near-interface Ga vacancy, Si<sub>3</sub>N<sub>4</sub> on the polar faces of Al<sub>0.25</sub>Ga<sub>0.75</sub>N, 3.9 Å into the Al0.25Ga0.75N from interface 2, the N face, (000-1), of Al0.25Ga0.75N against Si3N4, at a site bonded to 4 N
functional: DFT-HSE06
remark: one site in one model; a metastable level; the defect moves or rebonds away from this site; this method missed its lab check; includes rebonding
defect level above the Al<sub>0.25</sub>Ga<sub>0.75</sub>N VBM for a change of charge from +2 to +1 with atoms frozen in the initial-state geometry: 2.96 eV
E<sub>relax</sub> after vertical transition (+2 → +1): 2.14 eV
configuration coordinate displacement ΔQ for the +2/+1 transition: 11.9 amu^½ Å